{"compound": "rhombohedral RbHoSe2(0001)/hexagonal MoTe2(0001)", "method": "r2SCAN+rVV10", "work of separation W_sep [J/m2]": 0.266, "shortest interatomic distance across the interface [Å]": 3.63, "interface dipole (ID) [eV]": -2.63}
{"compound": "cubic BaSe(100)/hexagonal MoTe2(0001)", "method": "r2SCAN+rVV10 with HSE06 band edges", "valence-band edge of BaSe above that of MoTe2 [eV]": -0.0930, "conduction-band edge of BaSe above that of MoTe2 [eV]": 1.37}
{"compound": "cubic ScN(100)/cubic BaS(100)", "method": "r2SCAN+rVV10", "work of separation W_sep [J/m2]": 0.557, "shortest interatomic distance across the interface [Å]": 2.91, "interface dipole (ID) [eV]": 0.804}
{"compound": "P6/mmm NdGa2(10-12) on I-42m Cu2CdSiTe4(001)", "method": "r2SCAN+rVV10", "remark": "this method failed a lab check: work of separation", "work of separation W_sep [J/m2]": 1.68}
{"compound": "ε-Ni3N(11-21)/tetragonal CuBSe2(101)", "method": "r2SCAN+rVV10 with HSE06 band edges", "remark": "this method failed a lab check: a barrier's change between two metals on one substrate", "barrier height ΦBn [eV]": 1.58, "barrier height ΦBp [eV]": 0.763}
{"compound": "P63/m Ba4Ta2O9(0001) on P63mc AlN(0001)A", "method": "r2SCAN+rVV10 with HSE06 band edges", "valence-band edge of Ba4Ta2O9 above that of AlN [eV]": -1.95, "conduction-band edge of Ba4Ta2O9 above that of AlN [eV]": -2.00}
{"compound": "hexagonal NbN(10-10)/chalcopyrite-type CuPN2(101), fit 2", "method": "r2SCAN+rVV10", "remark": "this method failed a lab check: work of separation", "work of separation W_sep [J/m2]": 1.64}
{"compound": "I4/mmm Ba2SnO4(001) on R-3 CaPdF6(11-20)", "method": "r2SCAN+rVV10 with HSE06 band edges", "valence-band edge of Ba2SnO4 above that of CaPdF6 [eV]": 2.73, "conduction-band edge of Ba2SnO4 above that of CaPdF6 [eV]": 2.71}
{"compound": "tetragonal ZnF2(101)/cubic CrN(100)", "method": "r2SCAN+rVV10 with HSE06 band edges", "valence-band edge of ZnF2 above that of CrN [eV]": -4.28, "conduction-band edge of ZnF2 above that of CrN [eV]": 0.258}
{"compound": "zircon-type YVO4(100)/cubic GeTe(111)", "method": "r2SCAN+rVV10", "work of separation W_sep [J/m2]": 0.300, "shortest interatomic distance across the interface [Å]": 2.06, "interface dipole (ID) [eV]": -0.124}
{"compound": "Mn5Si3-type Ti5Si3(10-10)/cubic TiC(100)", "method": "r2SCAN+rVV10", "work of separation W_sep [J/m2]": 3.66, "shortest interatomic distance across the interface [Å]": 2.03, "work function of Ti5Si3 minus that of TiC [eV]": -0.856}
{"compound": "P-3m1 MgI2(0001) on Fddd RuGa2(001)", "method": "r2SCAN+rVV10 with HSE06 band edges", "valence-band edge of MgI2 above that of RuGa2 [eV]": -3.04, "conduction-band edge of MgI2 above that of RuGa2 [eV]": 0.506}
{"compound": "tetragonal AgAlS2(101)/cubic CdSe(110)", "method": "r2SCAN+rVV10 with HSE06 band edges", "valence-band edge of AgAlS2 above that of CdSe [eV]": -0.511, "conduction-band edge of AgAlS2 above that of CdSe [eV]": 1.29}
{"compound": "monoclinic NbSb2(001)/tetragonal BaMoO4(101), fit 2", "method": "r2SCAN+rVV10", "shortest interatomic distance across the interface [Å]": 2.07, "interface dipole (ID) [eV]": 1.98}
{"compound": "fcc Cu(110)/monoclinic ZrTe3(001), fit 2", "method": "r2SCAN+rVV10", "work of separation W_sep [J/m2]": 1.31, "shortest interatomic distance across the interface [Å]": 2.56, "work function of Cu minus that of ZrTe3 [eV]": -0.441}
{"compound": "orthorhombic AlInN2(110) [wurtzite (10-10)]/apatite Ca5P3O12F(11-20)", "method": "r2SCAN+rVV10", "work of separation W_sep [J/m2]": 1.24, "shortest interatomic distance across the interface [Å]": 1.78, "interface dipole (ID) [eV]": 1.05}